The complex formed by N on the O site and Cu at an interstitial site (N_O–Cuᵢ) in sapphire (Al₂O₃) (charge 0, atom: Cu with 1 N at 1.92 Å, 5 O at 2.04 to 2.18 Å and 2 Al at 2.16 to 2.20 Å, part of the defect) was studied in r2SCAN ΔSCF (remark: such values missed their lab check, which had only other elements), where its Cu 2p binding energy minus that of copper substituting for aluminum in charge state -2 equals 2.16 eV, its initial-state component of the Cu 2p XPS chemical shift, referenced to copper substituting for aluminum in the -2 charge state equals 2.29 eV and its final-state component of the Cu 2p CLS (vs. Cu_Al with q = -2) equals -0.13 eV. Within r2SCAN ΔSCF, N on O's site next to interstitial Cu in monoclinic HfO2 (P21/c) (charge 0, on the O site with 4 Hf at 2.14 to 2.25 Å, atom: Cu with 3 O at 1.90 to 2.40 Å, 1 N at 1.92 Å and 5 Hf at 2.56 to 2.83 Å, part of the defect) (remark: such values missed their lab check, which had only other elements) is found to have a Cu 2p binding energy minus that of copper substituting for hafnium in charge state -3 of 3.12 eV, an initial-state component of the Cu 2p XPS chemical shift, referenced to copper substituting for hafnium in the -3 charge state of 3.77 eV and a final-state component of the Cu 2p CLS (vs. Cu_Hf with q = -3) of -0.65 eV.